[r2SCAN+rVV10] Si(110) with a chemisorbed hydrogen overlayer, band of the Ge-H stretch of GeH bonded to Ge and two Si (2 modes per cell) at the reacting site before the step H* + H* → H2(g) (at two bonded surface atoms (Ge-H and Ge-H)), 1.3 nm² surface cell: ω_harm (intensity-weighted mean) = 2066 cm⁻¹, anharmonic frequency (Morse estimate) = 1985 cm⁻¹, harmonic wavenumber after deuteration (H → D) = 1471 cm⁻¹
[rev-vdW-DF2] amorphous SiO2 with 4.1 OH/nm², band of the bend of OH bonded to Si (mixed with the Si-O stretch of OH bonded to Si; motion of the slab's own bonds; the 4th highest in wavenumber of 4 such; one mode per cell) at the reacting site before the step O-H* + SiMe3(NMe2) → O-SiMe2(NMe2)* + CH4, 1.5 nm² surface cell (remark: such values missed their lab check in r2SCAN+rVV10; one small patch, and a learned potential made the glass; less sure, as it couples to atoms that were held): vibrational frequency in the harmonic approximation = 818 cm⁻¹